First-principles data

Ti4Mo2Au3C3 [C2/c] was studied in r²SCAN, where its Ti 3d contribution to N(EF) in states per eV per Ti atom equals 0.70, its Mo 4d contribution to N(EF) in states per eV per Mo atom equals 0.68, its Au 5d contribution to N(EF) in states per eV per Au atom equals 0.13 and its C 2p contribution to N(EF) in states per eV per C atom equals 0.068.
HfZrCSb [P-3m1] was studied in r²SCAN, where its Hf 5d contribution to N(EF) in states per eV per Hf atom equals 0.51, its Zr 4d contribution to N(EF) in states per eV per Zr atom equals 0.57, its C 2p contribution to N(EF) in states per eV per C atom equals 0.094, its Sb 5s contribution to N(EF) in states per eV per Sb atom equals 0.024 and its Sb 5p contribution to N(EF) in states per eV per Sb atom equals 0.57.
BaAg2SnGe [P4/nmm] was studied in r²SCAN, where its Ba 5d contribution to N(EF) in states per eV per Ba atom equals 0.44, its Ag 4d contribution to N(EF) in states per eV per Ag atom equals 0.096, its Sn 5s contribution to N(EF) in states per eV per Sn atom equals 0.085, its Sn 5p contribution to N(EF) in states per eV per Sn atom equals 0.48, its Ge 4s contribution to N(EF) in states per eV per Ge atom equals 0.033 and its Ge 4p contribution to N(EF) in states per eV per Ge atom equals 0.80.
Within r²SCAN, Ca2Ni12P7 [P-6] is found to have a Ca 3d contribution to N(EF) in states per eV per Ca atom of 0.41, a Ni 3d contribution to N(EF) in states per eV per Ni atom of 0.79 and a P 3p contribution to N(EF) in states per eV per P atom of 0.47.
VW2Cr [Fm-3m] was studied in r²SCAN, where its V 3d contribution to N(EF) in states per eV per V atom equals 0.49, its W 5d contribution to N(EF) in states per eV per W atom equals 0.26 and its Cr 3d contribution to N(EF) in states per eV per Cr atom equals 0.58.
Sr2LaAl2O7 [I4/mmm] was studied in r²SCAN, where its Sr 4d contribution to N(EF) in states per eV per Sr atom equals 0.043, its La 5d contribution to N(EF) in states per eV per La atom equals 0.046, its La 4f contribution to N(EF) in states per eV per La atom equals 0.043, its Al 3p contribution to N(EF) in states per eV per Al atom equals 0.005 and its O 2p contribution to N(EF) in states per eV per O atom equals 0.74.
Within r²SCAN, RhCu5Au2 [I4/mmm] is found to have a Rh 4d contribution to N(EF) in states per eV per Rh atom of 0.67, a Cu 3d contribution to N(EF) in states per eV per Cu atom of 0.090 and an Au 5d contribution to N(EF) in states per eV per Au atom of 0.043.
BaSr2CaCu [P4/mmm] was studied in r²SCAN, where its Ba 5d contribution to N(EF) in states per eV per Ba atom equals 1.01, its Sr 4d contribution to N(EF) in states per eV per Sr atom equals 0.68, its Ca 3d contribution to N(EF) in states per eV per Ca atom equals 0.58 and its Cu 3d contribution to N(EF) in states per eV per Cu atom equals 0.031.
Within r²SCAN, Ca3Ag2Sn4 [C2/m] is found to have a Ca 3d contribution to N(EF) in states per eV per Ca atom of 0.30, an Ag 4d contribution to N(EF) in states per eV per Ag atom of 0.073, a Sn 5s contribution to N(EF) in states per eV per Sn atom of 0.025 and a Sn 5p contribution to N(EF) in states per eV per Sn atom of 0.49.
Within r²SCAN, AuBi [Cmcm] is found to have an Au 5d contribution to N(EF) in states per eV per Au atom of 0.092, a Bi 6s contribution to N(EF) in states per eV per Bi atom of 0.023 and a Bi 6p contribution to N(EF) in states per eV per Bi atom of 0.58.
TiFe4Pd [F-43m] was studied in r²SCAN, where its Ti 3d contribution to N(EF) in states per eV per Ti atom equals 1.21, its Fe 3d contribution to N(EF) in states per eV per Fe atom equals 0.71 and its Pd 4d contribution to N(EF) in states per eV per Pd atom equals 0.46.
Within r²SCAN, Mg2ScTa3N6 [C2/m] is found to have a Sc 3d contribution to N(EF) in states per eV per Sc atom of 0.31, a Ta 5d contribution to N(EF) in states per eV per Ta atom of 0.78 and a N 2p contribution to N(EF) in states per eV per N atom of 0.14.
Pd2ZnSi2 [C2/m] was studied in r²SCAN, where its Pd 4d contribution to N(EF) in states per eV per Pd atom equals 0.18, its Zn 3d contribution to N(EF) in states per eV per Zn atom equals 0.005 and its Si 3p contribution to N(EF) in states per eV per Si atom equals 0.28.
Within r²SCAN, La4Cu5Sb8 [P4mm] is found to have a La 5d contribution to N(EF) in states per eV per La atom of 0.15, a La 4f contribution to N(EF) in states per eV per La atom of 0.071, a Cu 3d contribution to N(EF) in states per eV per Cu atom of 0.057, a Sb 5s contribution to N(EF) in states per eV per Sb atom of 0.025 and a Sb 5p contribution to N(EF) in states per eV per Sb atom of 0.24.
Within r²SCAN, La5Y2In4 [P2/m] is found to have a La 5d contribution to N(EF) in states per eV per La atom of 0.96, a La 4f contribution to N(EF) in states per eV per La atom of 0.11, an Y 4d contribution to N(EF) in states per eV per Y atom of 0.93, an In 5s contribution to N(EF) in states per eV per In atom of 0.028 and an In 5p contribution to N(EF) in states per eV per In atom of 0.29.
Within r²SCAN, MgNb3Ru4 [I4/mmm] is found to have a Nb 4d contribution to N(EF) in states per eV per Nb atom of 0.58 and a Ru 4d contribution to N(EF) in states per eV per Ru atom of 0.33.
Within r²SCAN, CaLaNi2Pt6B2 [Cmmm] is found to have a Ca 3d contribution to N(EF) in states per eV per Ca atom of 0.11, a La 5d contribution to N(EF) in states per eV per La atom of 0.35, a La 4f contribution to N(EF) in states per eV per La atom of 0.049, a Ni 3d contribution to N(EF) in states per eV per Ni atom of 1.02, a Pt 5d contribution to N(EF) in states per eV per Pt atom of 0.23 and a B 2p contribution to N(EF) in states per eV per B atom of 0.24.
Within r²SCAN, Y4SnCSb [Cmcm] is found to have an Y 4d contribution to N(EF) in states per eV per Y atom of 0.91, a Sn 5s contribution to N(EF) in states per eV per Sn atom of 0.009, a Sn 5p contribution to N(EF) in states per eV per Sn atom of 0.10, a C 2p contribution to N(EF) in states per eV per C atom of 0.068, a Sb 5s contribution to N(EF) in states per eV per Sb atom of 0.008 and a Sb 5p contribution to N(EF) in states per eV per Sb atom of 0.057.
TmCo3B2 [P6/mmm] was studied in r²SCAN, where its Tm 5d contribution to N(EF) in states per eV per Tm atom equals 0.18, its Co 3d contribution to N(EF) in states per eV per Co atom equals 0.44 and its B 2p contribution to N(EF) in states per eV per B atom equals 0.18.
Within r²SCAN, Rh2PdSn4 [R-3m] is found to have a Rh 4d contribution to N(EF) in states per eV per Rh atom of 0.43, a Pd 4d contribution to N(EF) in states per eV per Pd atom of 0.20, a Sn 5s contribution to N(EF) in states per eV per Sn atom of 0.058 and a Sn 5p contribution to N(EF) in states per eV per Sn atom of 0.31.
CaAg10Al2 [Fmmm] was studied in r²SCAN, where its Ca 3d contribution to N(EF) in states per eV per Ca atom equals 0.30, its Ag 4d contribution to N(EF) in states per eV per Ag atom equals 0.041 and its Al 3p contribution to N(EF) in states per eV per Al atom equals 0.41.
Sr2PdSb3 [Pmm2] was studied in r²SCAN+rVV10, where its Sr 4d contribution to N(EF) in states per eV per Sr atom equals 0.16, its Pd 4d contribution to N(EF) in states per eV per Pd atom equals 0.16, its Sb 5s contribution to N(EF) in states per eV per Sb atom equals 0.065 and its Sb 5p contribution to N(EF) in states per eV per Sb atom equals 0.37.
Y2Zr4Al3C3 [C2/c] was studied in r²SCAN, where its Y 4d contribution to N(EF) in states per eV per Y atom equals 0.46, its Zr 4d contribution to N(EF) in states per eV per Zr atom equals 0.54, its Al 3p contribution to N(EF) in states per eV per Al atom equals 0.21 and its C 2p contribution to N(EF) in states per eV per C atom equals 0.086.
Ti5NbZn6 [Immm] was studied in r²SCAN, where its Ti 3d contribution to N(EF) in states per eV per Ti atom equals 0.87, its Nb 4d contribution to N(EF) in states per eV per Nb atom equals 0.86 and its Zn 3d contribution to N(EF) in states per eV per Zn atom equals 0.016.